DFT results

reaction ReCl5(g) + SiH3N(CH3)2(g) → Re(N(CH3)2)Cl4(g) + SiH3Cl(g) (ligand exchange) by ωB97X-D3(BJ) → Δ_rS(298 K, 1 bar) -2.5 J/(mol K), ZPE contribution to the enthalpy of reaction 0.7 kJ/mol
gas-phase ligand-exchange reaction MoBr4 + SiH2I2 → MoBr3I + SiH2BrI by ωB97X-D3(BJ) → Δ_rS(298 K, 1 bar) 15.5 J/(mol K), ZPE contribution to the enthalpy of reaction 0.5 kJ/mol
gas-phase abstraction MoHCp(CO)3 + O → MoCp(CO)3 + OH by ωB97X-D3(BJ) → Δ_rS(298 K, 1 bar) 37.8 J/(mol K), ZPE contribution to the enthalpy of reaction 0.3 kJ/mol
the gas-phase reaction SiCl3(CH2CH2CH3) + Si(NH2)(OSiH3)3 → SiCl2(NH2)(CH2CH2CH3) + SiCl(OSiH3)3, second reactant: a molecular model of an amino group on oxide; surface modeled: silicon oxynitride by ωB97X-D3(BJ) → Δ_rS(298 K, 1 bar) 6.3 J/(mol K)
the gas-phase ligand exchange TiBr4 + In(CH3)3 → Ti(CH3)Br3 + In(CH3)2Br by ωB97X-D3(BJ) → Δ_rS(298 K, 1 bar) 8.5 J/(mol K), ZPE contribution to the enthalpy of reaction 0.7 kJ/mol
gas-phase protolysis Ti(CH3)2Cp2 + CH3OH → Ti(CH3O)(CH3)Cp2 + CH4 by ωB97X-D3(BJ) → Δ_rS(298 K, 1 bar) -21.7 J/(mol K), ZPE contribution to the enthalpy of reaction -0.4 kJ/mol
gas-phase ligand exchange Ti(N(CH3)2)2Cl2 + SiH2Cl2 → Ti(N(CH3)2)Cl3 + SiH2ClN(CH3)2 by ωB97X-D3(BJ) → Δ_rS(298 K, 1 bar) 2.9 J/(mol K), ZPE contribution to the enthalpy of reaction 2.1 kJ/mol
gas-phase reaction of Rh(C2H4)(acac) with H2S to give RhH(C2H4)(acac)(SH), acac: acetylacetonate by ωB97X-D3(BJ) → Δ_rS(298 K, 1 bar) -154.9 J/(mol K), ZPE contribution to the enthalpy of reaction 10.0 kJ/mol
gas-phase ligand-exchange reaction TaH3Br2 + BH3 → TaH4Br + BH2Br by ωB97X-D3(BJ) → Δ_rS(298 K, 1 bar) 18.3 J/(mol K), ZPE contribution to the enthalpy of reaction -4.7 kJ/mol
gas-phase reaction between GeCl2 and GeH3 yielding GeCl and GeH3Cl by abstraction by ωB97X-D3(BJ) → Δ_rS(298 K, 1 bar) -15.4 J/(mol K), ZPE contribution to the enthalpy of reaction 8.6 kJ/mol
gas-phase reaction Cu(iPr-amd) + H → Cu(CH3CH(CH2)NC(CH3)NCH(CH3)CH3) + H2, iPr-amd: N,N'-diisopropylacetamidinate by ωB97X-D3(BJ) → Δ_rS(298 K, 1 bar) 11.1 J/(mol K)
gas-phase reaction Ru(cymene) + C6H5OH → RuH(OC6H5)(cymene), second reactant: a molecular model of a phenolic hydroxyl; surface modeled: an oxidised carbon mask, or a resist; cymene: p-cymene by ωB97X-D3(BJ) (ωB97X-V for some structures) (remark: the new group bends back onto the metal, which a surface may not allow) → Δ_rS(298 K, 1 bar) -219.3 J/(mol K), ZPE contribution to the enthalpy of reaction 3.1 kJ/mol
gas-phase protolysis TiCp(OH)2Cl + H2O → TiCp(OH)3 + HCl by ωB97X-D3(BJ) → Δ_rS(298 K, 1 bar) -4.4 J/(mol K), ZPE contribution to the enthalpy of reaction -8.2 kJ/mol
gas-phase abstraction Ru(MeCp)2 + NH2 → Ru(cyclo[C(CH2)CHCHCHCH])(MeCp) + NH3 by ωB97X-D3(BJ) → Δ_rS(298 K, 1 bar) 6.2 J/(mol K), ZPE contribution to the enthalpy of reaction 3.4 kJ/mol
gas-phase ligand-exchange reaction ScHCl2 + SiH4 → ScH2Cl + SiH3Cl by ωB97X-D3(BJ) → Δ_rS(298 K, 1 bar) 11.4 J/(mol K), ZPE contribution to the enthalpy of reaction -4.0 kJ/mol
BCl3 + CH3CH2OH → BCl2OCH2CH3 + HCl (gas-phase protonolysis) by ωB97X-D3(BJ) → Δ_rS(298 K, 1 bar) -12.0 J/(mol K), ZPE contribution to the enthalpy of reaction -6.5 kJ/mol
gas-phase addition of HCOOH to MoO2Cl2 to form MoO(HCOO)(OH)Cl2 by ωB97X-D3(BJ) → Δ_rS(298 K, 1 bar) -175.6 J/(mol K), ZPE contribution to the enthalpy of reaction 2.5 kJ/mol
gas-phase ligand-exchange reaction InHCl2 + AlH3 → InH2Cl + AlH2Cl by ωB97X-D3(BJ) → Δ_rS(298 K, 1 bar) 9.8 J/(mol K), ZPE contribution to the enthalpy of reaction 2.0 kJ/mol
gas-phase ligand-exchange reaction SiH(CH2CH3)2(CH3) + Zn(C2H5)2 → SiH(CH2CH3)3 + Zn(C2H5)(CH3) by ωB97X-D3(BJ) → Δ_rS(298 K, 1 bar) -6.4 J/(mol K), ZPE contribution to the enthalpy of reaction -0.5 kJ/mol
gas-phase protolysis TiCpCl3 + N2H4 → Ti(NH2NH)CpCl2 + HCl by ωB97X-D3(BJ) → Δ_rS(298 K, 1 bar) -42.4 J/(mol K), ZPE contribution to the enthalpy of reaction -11.2 kJ/mol
vapor-phase conversion of RhCl(CO) into RhCl3(CO) via Cl2 oxidative addition by ωB97X-D3(BJ) → Δ_rS(298 K, 1 bar) -141.1 J/(mol K), ZPE contribution to the enthalpy of reaction 5.8 kJ/mol
gas-phase reaction HCl + Si(OH)(OSiH3)3 → H2O + SiCl(OSiH3)3, second reactant: a molecular model of a lone silanol; surface modeled: silica by ωB97X-D3(BJ) → Δ_rS(298 K, 1 bar) -1.9 J/(mol K)
gas-phase reaction WCl5 + SiF(OSiH3)3 → WCl4F + SiCl(OSiH3)3, second reactant: a molecular model of a fluoride; surface modeled: silica by ωB97X-D3(BJ) → Δ_rS(298 K, 1 bar) 17.4 J/(mol K)
gas-phase abstraction ScCp2Cl + SiCl3 → ScCp2 + SiCl4 by ωB97X-D3(BJ) → Δ_rS(298 K, 1 bar) -18.2 J/(mol K), ZPE contribution to the enthalpy of reaction -5.4 kJ/mol